Simulation summary

Within DFT (PBEsol), TiW<sub>2</sub>NbO<sub>8</sub> (P2/m, No. 10) (+1% (010) biaxial strain) is found to have an electronic density of states near the Fermi level (within about 0.4 eV) of 0.475 states/eV per atom, an E(ε) − E(0) of 3.125 meV per atom and a mean in-plane stress σ<sub>∥</sub> (positive = tensile) of 4.719 GPa.